With PBEsol, we obtain for DyIn₃Rh₄ in #229 a PBEsol gap of the bands other than f, at the valence in the Hubbard-I limit of 0.0 eV. Calculations on BiPoSm in #129 with PBEsol yield a PBEsol gap of the bands other than f, at the valence in the Hubbard-I limit of 0.0 eV.